{"formula": "alpha-Al₂O₃", "case": "v_O-Ge_Al pair, defect charge 0, electron spin 1/2, point symmetry ~C1", "xc": "PBEsol on HSE06 geometries", "net unpaired spin on all aluminum atoms combined [electrons]": 0.34, "net unpaired spin on all germanium atoms combined [electrons]": 0.26, "net unpaired spin on all oxygen atoms combined [electrons]": 0.41}